First-principles data

HISS gives GaAl5As3Sb3 (Pm) a calculated largest E$_{g}$ near the Fermi energy of 1.683 eV and a calculated energy gap between occupied and unoccupied states of 1.683 eV. PBEsol+DMFT gives B replacing C (BC) (next to 3 Cr and 3 Hf) in Hf$_{3}$CrAl$_{2}$C$_{2}$ (P3m1, no. 156) (1 out of 8) a largest lasting magnetic moment of any d shell in the paramagnetic regime of 1.163 Bohr magnetons and a highest instantaneous on-site magnetic moment of the d electrons of 2.302 Bohr magnetons. HSE06+D3(BJ) predicts that Ge substituting for As (5-fold site) in As2S3 (Pnma) (6.25% Ge) has a net spin magnetic moment per cell of 1 Bohr magnetons and a max. atomic spin moment m$_{s}$ of 0.200 Bohr magnetons. DFT-PBEsol predicts that In2Al2PSb3 (Cmm2) (remark: doubtful: the gap is so narrow that the bands may be inverted) has a CBM effective mass of 0.16 mₑ. HISS predicts that Cu$_{8}$In(100) surface (I4/mmm, no. 139) (d$_{slab}$ = 7.8 Å) (remark: doubtful: it includes the strain energy of another functional's geometry) has a surface energy γ of 1.4 J m⁻². SevenNet-l3i5+D3(BJ) (machine-learned potential) gives Ca2Ag2Te2ICl (C2/m) a max. Γ phonon freq. (computed cell) of 209.3 cm-1. PET-OMAD-S (machine-learned potential) gives a neutral Bi-on-Pd antisite defect (BiPd) in La$_{2}$Pd$_{2}$Bi (P4/mbm, no. 127) (supercell size: 30 atoms, reference: pure elements) a formation energy of 0.6 eV. DFT-HSE06 gives Ta replacing Ca (TaCa) in Ca$_{2}$Pd$_{2}$Si (Fdd2, no. 43) (1 out of 12) an energy of substitution of 3.5 eV. SevenNet-l3i5 (machine-learned potential) predicts that Cd$_{2}$HgS$_{2}$Se (Cmc2$_{1}$, no. 36) (remark: without LO-TO splitting) has a highest Γ-point phonon frequency of 258 cm-1. r2SCAN+rVV10 predicts that CrAg$_{3}$Se$_{4}$ (P$\bar{4}$3m, no. 215) has a DOS near E$_{F}$ (about ±0.4 eV) of 0.539 states/eV per atom, a spin polarization near the Fermi level of 34.54 % and a max. atomic spin moment m$_{s}$ of 2.125 Bohr magnetons. rMS-RPBEl gives Mg$_{4}$ScRh$_{5}$(110) surface (P4/mmm, no. 123) (d$_{slab}$ = 4.4 Å) (remark: doubtful: it includes the strain energy of another functional's geometry) a surface energy γ of 1.6 J m⁻². DFT-HSE06 predicts that Mn replacing Ge (MnGe) in α-quartz germanium oxide (1 out of 9) has an energy of substitution of 1.8 eV. DFT-HSE06 gives SrIr$_{4}$Ga$_{2}$Ge$_{4}$(001) surface (I$\bar{4}$2m, no. 121) (d$_{slab}$ = 13.4 Å) a DOS near E$_{F}$ (about ±0.2 eV) of 0.266 states/eV per atom. HSEsol gives MgBi$_{2}$O$_{4}$(010) surface (C2/m, no. 12) (d$_{slab}$ = 8.4 Å) a calculated band gap E$_{g}$ of 3.1 eV. DFT-r2SCAN predicts that a neutral Pd vacancy defect (VPd) (site 1 of 4) in MgFe$_{2}$Pd$_{9}$ (P4/mmm, no. 123) (supercell of 48 atoms) has a DOS near E$_{F}$ (about ±0.4 eV) of 0.686 states/eV per atom, a spin polarization near the Fermi level of -29.22 %, a net spin magnetic moment per cell of 35.55 Bohr magnetons and a max. atomic spin moment m$_{s}$ of 3.548 Bohr magnetons. DFT-r2SCAN predicts that a neutral Au vacancy defect (VAu) in Y$_{4}$Rh$_{3}$Au (P4/mmm, no. 123) (supercell of 32 atoms) has an average outward movement of the atoms coordinating the defect site of -0.008 Å and a maximum displacement of a host atom from its unrelaxed position of 0.044 Å. DFT-PBEsol gives a neutral Pd interstitial in Pd3Bi2S2 (I213) (28-atom cell) a DOS near E$_{F}$ (about ±0.4 eV) of 0.292 states/eV per atom. DFT-HSE06 predicts that the (110) surface of Ta4Rh5In (P4/mmm) (6.1 Å film) has a calculated band gap E$_{g}$ of 0.0 eV. DFT-r2SCAN gives Te replacing Sb (TeSb) in MgTiNi$_{2}$Sb$_{2}$ (I$\bar{4}$2d, no. 122) (doped with 12.5% tellurium) a lattice constant a of 5.959 Å, a cell length c of 11.94 Å, a mean distance between the dopant and its 10 nearest neighbours of 2.839 Å and a lattice volume change on a per-atom basis of 0.270 %. vdW-DF-cx gives Sn replacing Al (SnAl) in PdAl (P2$_{1}$3, no. 198) (1 out of 16) a DOS near E$_{F}$ (about ±0.4 eV) of 0.229 states/eV per atom. PBEsol+DMFT predicts that TiMnSe$_{4}$ (C2/m, no. 12) has a calculated band gap E$_{g}$ of 0.0 eV. r2SCAN+rVV10 gives a neutral Si self-interstitial (Si$_{i}$) in Sr$_{2}$Rh$_{2}$GeSi (P4mm, no. 99) (supercell of 24 atoms) a DOS near E$_{F}$ (about ±0.4 eV) of 0.406 states/eV per atom. DFT-HSE06 predicts that a neutral Sb vacancy (next to 8 Cs and 3 Rb) in Cs4RbKSb2 (P-6m2) (32-atom cell, from the pure elements) (remark: doubtful: it includes the strain energy of another functional's geometry) has a formation energy of 2.6 eV. optPBE-vdW gives BaMn$_{2}$C$_{2}$(100) surface (I4/mmm, no. 139) (d$_{slab}$ = 8.9 Å) a DOS near E$_{F}$ (about ±0.2 eV) of 0.752 states/eV per atom, a spin polarization near the Fermi level of -33.14 % and a max. atomic spin moment m$_{s}$ of 1.503 Bohr magnetons. DFT-HSE06 predicts that perovskite bismuth indate (Pna2$_{1}$, no. 33) has a calculated band gap E$_{g}$ of 4.2 eV. DFT-PBEsol predicts that HfPd$_{2}$Ag(110) surface (P4/mmm, no. 123) (d$_{slab}$ = 12.0 Å) has a DOS near E$_{F}$ (about ±0.2 eV) of 0.396 states/eV per atom. DFT-HSE06 gives a neutral S self-interstitial (S$_{i}$) in Cu$_{2}$CdSnS$_{3}$Se (Cm, no. 8) (supercell of 32 atoms) a calculated largest E$_{g}$ near the Fermi energy of 0.976 eV and a calculated energy gap between occupied and unoccupied states of 0.976 eV. DFT-r2SCAN predicts that ZnBi$_{2}$O$_{4}$ (C2/m, no. 12) has a lattice constant a of 10.32 Å, a b-axis lattice constant of 3.416 Å and a cell length c of 6.657 Å. DFT-PBEsol gives MgYPd$_{4}$Sn$_{2}$(11$\bar{2}$0) surface (R$\bar{3}$m, no. 166) (d$_{slab}$ = 11.5 Å) a DOS near E$_{F}$ (about ±0.2 eV) of 0.459 states/eV per atom. PET-OMat-S+D3(BJ) (machine-learned potential) predicts that HgZn2S3 (P3m1) has a cell volume per atom of 21 A^3/atom. DFT-PBEsol predicts that La2Ru5Si4 (Fmmm) has a DOS near E$_{F}$ (about ±0.4 eV) of 0.392 states/eV per atom. vdW-DF2 gives RuBiAs(001) surface (P2$_{1}$/c, no. 14) (d$_{slab}$ = 9.0 Å) a work function φ of 4.8 eV.